Calculated properties

monoclinic K$_2$ThSnSe$_2$S$_2$ in P2/m
functional: B1WC
remark: doubtful: it includes the strain energy of another functional's geometry
energy of mixing from K2ThSnSe4 and K2ThSnS4 in the P2/m structure: 21.58 meV/atom